DFT results

At the r2SCAN level, tetragonal LaPtGe₃ (I4mm) shows a computed band-gap energy of 0.0 eV.
At the HSE06 level, TlZnInCl4 (P21/m) shows a computed band-gap energy of 3.9 eV.
According to HSE06, rhombohedral BiScO₃ (R3m) has a computed band-gap energy of 4.3 eV.
According to r2SCAN, orthorhombic Zr₃Pd₄Ge₂Si₂ (Immm) has a computed band-gap energy of 0.0 eV.
At the HSE06 level, tetragonal LaCuON (P4/nmm) shows a computed band-gap energy of 0.0 eV.
In experiments on AgAlO2 (β, cristobalite type), the band gap is 2.83 eV. According to GW (G0W0 from r2SCAN), 2H-AgAlO₂ has a computed band-gap energy of 2.9 eV.
According to HSE06, monoclinic CdCo₄O₈ (C2/m) has a computed band-gap energy of 2.4 eV.
At the HSE06 level, Ag(NH3)CN (Pbcm) shows a computed band-gap energy of 3.0 eV.